HfZr2MoB8 (space group Pmmm, no. 47) was studied in DFT (PBEsol), where its average volume per atom equals 10 Å^3/atom.
ZnTe5 (space group Pmna, no. 53) was studied in DFT (PBEsol), where its average volume per atom equals 28 Å^3/atom.
Within DFT (PBE), a freestanding sheet of SnS (tin(II) sulfide) is found to have a wavenumber of the lowest-lying optical phonon at the Brillouin zone centre (negative if imaginary) of 55.86 cm⁻¹.
MnTiO3 (manganese(II) titanate) (space group Imma, no. 74) was studied in DFT (PBEsol) (remark: not the ground state), where its D_calc equals 4.823 g/cc, its mean distance to the closest neighbouring atom equals 1.970 Å, its cell parameter a equals 5.457 Å, its unit-cell edge length b equals 7.435 Å, its unit-cell edge length c equals 5.118 Å and its mean distance d_avg of the 5 nearest atoms from the Mn site equals 2.157 Å. As measured, MnTiO3 (pyrophanite, R-3) has a density of 4.54 g/cm³.